First-principles data

## Ag₃As₂ (space group P3)
r²SCAN+rVV10 results
net magnetic moment μ: 0.00 μ_B/atom

## TaNb₂O₅ (space group R3̄)
r²SCAN results
D_calc: 7.18 g cm⁻³
energy relative to competing phases: 58 meV per atom
crystal binding energy relative to isolated atoms: 7.05 eV/atom

## marcasite CoS₂, dilute Ni impurity
r²SCAN+rVV10 results
heat of solution of nickel on the cobalt sublattice: -1.27 eV
enthalpy of solution of Ni substituting for Co at the solubility limit: 0.11 eV
change in supercell volume on replacing one cobalt atom with nickel: 3.7 Å^3

## BaGa₄C₅ (space group P1̄)
r²SCAN+rVV10 results
D_calc: 4.96 g cm⁻³
energy relative to competing phases: 52 meV per atom
crystal binding energy relative to isolated atoms: 5.50 eV/atom
electronic DOS g(EF): 0.17 per eV per atom

## LuMgTiH₇ (space group P1̄)
r²SCAN+rVV10 results
atomic volume: 8.2 Å^3/atom

## Cu₂ZnO₄ (space group Fd3̄m)
r²SCAN results
spin-spiral energy gain over the lowest collinear state: 5.5 meV per magnetic atom
twist rate of the spin spiral: 241 ° per nm
spin-spiral wavelength λ: 15 Å
departure from collinearity between the closest mutually rotated neighbouring moments in the spiral: 50 °

## MnFe4IrGa2 (space group Pmm2)
r²SCAN results
G-modulus: 46 GPa
Young modulus: 126 GPa

## Ti₂SnO₆ (space group P4̄2₁m)
r²SCAN+rVV10 results
D_calc: 5.26 g cm⁻³
energy relative to competing phases: 17 meV per atom
crystal binding energy relative to isolated atoms: 6.26 eV/atom